[DFT-r2SCAN] Mg2Ni3Si5 (Cmc21, orthorhombic): L* = 77, colour parameter a* = 1, colour coordinate b* = -3, C* (CIELAB color) = 3
[DFT-r2SCAN] ordered Sr0.5Ca0.5Ga2O4 (Imm2, orthorhombic): nearest-neighbour Ga–O distance = 1.84 angstrom, nearest-neighbour Ca–O distance = 2.37 angstrom, nearest-neighbour Sr–O distance = 2.58 angstrom